First-principles data

KSbSe2 (P-1); B3LYP; calculated Eg^dir 2.38 eV